DFT results

With LAK on r²SCAN geometries, we obtain for an O atom (bonded to 2 In and 1 Ga; 2.09 Å from the defect) at interstitial H (charge -1; as a hydroxyl; nearest metals Zn at 2.7 Å, In at 2.7 Å, Ga at 3.0 Å, Ga at 3.1 Å and In at 3.2 Å) in low-density amorphous InGaZnO₄ (5.24 g/cm³) (remark: such values missed their lab check; a learned potential made the glass; metals trap two of the electrons, and in HSE06 such forms are almost never as stable as charge +1; includes a lasting rearrangement of the glass) a NQCC C_Q for ¹⁷O of 4.20 MHz.